Computed values

HSE06 on r2SCAN geometries gives a Zn atom (neighbours O at 2.00, 2.02, 2.03, 2.10 and 2.29 Å; H at 1.79 Å; nearest metal Ga at 2.87 Å; 1.79 Å from the defect) at interstitial H (charge 0; as H on metal; nearest metals Zn at 1.8 Å, Ga at 2.8 Å, Zn at 2.9 Å, Zn at 3.0 Å and Zn at 3.2 Å) in amorphous oxide with a metal composition of In:Ga:Zn = 1:3:6 (remark: a learned potential made the glass; the structure isn't a minimum in HSE06; this form is never the stable one in HSE06) a N$_s$↑ − N$_s$↓ in the atom's PAW sphere of 0.000 electrons, a p-orbital spin population in the atom's PAW sphere of 0.021 electrons and a d-projected spin population within the atomic PAW sphere of 0.058 electrons.
PBEsol on rescaled r2SCAN geometries predicts that O trapped at a vacancy of Ta in TaC [Fm-3m] (O next to 5 Ta, host C displaced off the lattice sites) (remark: not checked against measurements) has a binding energy of interstitial oxygen to the vacancy excluding ZPE (positive for attraction) of 3.58 eV and an energy released when the vacancy captures an interstitial O atom (positive if exothermic, with r²SCAN zero-point correction) of 3.64 eV.
r2SCAN+rVV10 gives pristine GaN(10$\bar{1}$0) after adsorption of 3.0 HF/nm² (0.99 nm² cell) (remark: from a provisional projection) a mean F-Ga ICOHP for added F bonded to 1 Ga of -7.00 eV and a mean ICOBI per F–Ga bond, added F with 1 Ga neighbors of 0.65.
harmonic transition-state theory on rev-vdW-DF2 gives the reaction CH3CH2CH2* → CH3CH2CH* + H* on Rh(211) (remark: this method missed its lab check on barriers) a log10 of the forward rate constant in s⁻¹ at 200 °C of 10.6, a log10 of the forward rate constant in s⁻¹ at 300 °C of 11.0, a log10 of the forward rate constant in s⁻¹ at 400 °C of 11.3 and a base-10 logarithm of the per-site reverse rate constant in s⁻¹ at 300 °C and unit coverages of 8.2.